{"formula": "BaSiAt", "sg": "I-4", "xc": "r²SCAN", "net magnetization [μ_B/atom]": 0.0}
{"formula": "PbFe2O4", "sg": "Ama2", "xc": "r2SCAN+U", "net magnetization [μ_B/atom]": 0.0}
{"formula": "Fe5Si3", "sg": "Cmmm", "xc": "revTPSS", "net magnetization [μ_B/atom]": 0.5, "experiment": "Fe5Si3 (D8_8 (Mn5Si3 type), P63/mcm): saturation moment per atom 0.606 μB (0 K)"}
{"formula": "Au4CdP12", "sg": "P21/c", "xc": "r²SCAN", "net magnetization [μ_B/atom]": 0.0}
{"formula": "AsOCl", "sg": "P212121", "xc": "r2SCAN+rVV10", "net magnetization [μ_B/atom]": 0.0}
{"formula": "AlZrTe3", "sg": "R3m", "xc": "r2SCAN+D4", "net magnetization [μ_B/atom]": 0.0}
{"formula": "BiMnSnO5", "sg": "Pbam", "xc": "r2SCAN+U", "net magnetization [μ_B/atom]": 0.0}
{"formula": "MgInAsSe", "sg": "P3m1", "xc": "HSE", "net magnetization [μ_B/atom]": 0.0}
{"formula": "lanthanum nitride (LaN)", "sg": "I4mm", "xc": "r²SCAN", "net magnetization [μ_B/atom]": 0.0}
{"formula": "Ti4O3NF4", "sg": "P4/mmm", "xc": "r²SCAN", "net magnetization [μ_B/atom]": 0.0}
{"formula": "Gd2Y2O4TeF2", "sg": "I4/mmm", "xc": "HSE", "remark": "the magnetic order is undecided", "net magnetization [μ_B/atom]": 1.3}
{"formula": "rhodium ditelluride (RhTe2)", "sg": "Pnnm", "xc": "vdW-DF-cx", "net magnetization [μ_B/atom]": 0.0}
{"formula": "AgCuIn2S4", "sg": "I-4", "xc": "r²SCAN", "net magnetization [μ_B/atom]": 0.0}
{"formula": "Pd2CuSn", "sg": "P4/mmm", "xc": "r²SCAN", "net magnetization [μ_B/atom]": 0.0}
{"formula": "Tl4CaTe3", "sg": "I4/mcm", "xc": "r2SCAN+rVV10", "net magnetization [μ_B/atom]": 0.0}
{"formula": "Co2MnGe", "sg": "Fm-3m", "xc": "r²SCAN", "net magnetization [μ_B/atom]": 1.3, "experiment": "saturation moment per atom 1.28 μB"}
{"formula": "Be8Al2SiO11(BO3)F", "sg": "R3m", "xc": "r²SCAN", "net magnetization [μ_B/atom]": 0.0}
{"formula": "Hf2Ta", "sg": "P-3m1", "xc": "r²SCAN", "net magnetization [μ_B/atom]": 0.0}
{"formula": "AcBi2", "sg": "P-1", "xc": "r2SCAN+rVV10", "net magnetization [μ_B/atom]": 0.0}
{"formula": "Ni2Mn2Cr2O9", "sg": "P-3c1", "xc": "r2SCAN+U", "net magnetization [μ_B/atom]": 0.0}
{"formula": "Sc4SbSeI4", "sg": "P2/m", "xc": "r²SCAN", "net magnetization [μ_B/atom]": 0.0}
{"formula": "RbInI2", "sg": "Pnma", "xc": "HSE06+D3", "net magnetization [μ_B/atom]": 0.0}
{"formula": "Li2AuSn", "sg": "F-43m", "xc": "r²SCAN", "net magnetization [μ_B/atom]": 0.0}
{"formula": "SrNb2O4", "sg": "Pbcm", "xc": "HSE", "net magnetization [μ_B/atom]": 0.0}
{"formula": "NaIO3", "sg": "Pnma", "xc": "r²SCAN", "net magnetization [μ_B/atom]": 0.0}
{"formula": "PbSn7O16", "sg": "Fmmm", "xc": "r2SCAN+rVV10", "net magnetization [μ_B/atom]": 0.0}
{"formula": "Cu2Ag2SnP10", "sg": "Cm", "xc": "HSE", "net magnetization [μ_B/atom]": 0.0}
{"formula": "KBaCu2Sb2", "sg": "P21/c", "xc": "r2SCAN+rVV10", "net magnetization [μ_B/atom]": 0.0}
{"formula": "ordered NiTa0.25Nb0.75SbO6", "sg": "P1", "xc": "r2SCAN+U", "remark": "the magnetic order is undecided", "net magnetization [μ_B/atom]": 0.0}
{"formula": "Mg4CuAg3Sb4", "sg": "P-43m", "xc": "r²SCAN", "net magnetization [μ_B/atom]": 0.0}
{"formula": "Zn7CoTe8", "sg": "F-43m", "xc": "r2SCAN+rVV10", "net magnetization [μ_B/atom]": 0.0}
{"formula": "Ca2OCl2", "sg": "C2/c", "xc": "r²SCAN", "net magnetization [μ_B/atom]": 0.0}